formula  space group  method  result
NO2Zr5  C2/c, No. 15  r2SCAN  spread of SC gap Δ(k) over the FS, r2SCAN 30 %; intrinsic coherence length ξ_0 from r²SCAN 161 nm; intrinsic London penetration depth calculated with r²SCAN 124 nm; λ⟨ω²⟩ (r2SCAN) 451 meV²; Allen-Dynes logarithmic average frequency ω_ln calculated with the r2SCAN functional 25.0 meV
ordered Hf0.5Zr0.5N  I41/amd, No. 141  r2SCAN  spread of SC gap Δ(k) over the FS, r2SCAN 41 %; intrinsic coherence length ξ_0 from r²SCAN 58 nm; intrinsic London penetration depth 32 nm; λ⟨ω²⟩ (r2SCAN) 1178 meV²; Allen-Dynes logarithmic average frequency ω_ln calculated with the r2SCAN functional 26.2 meV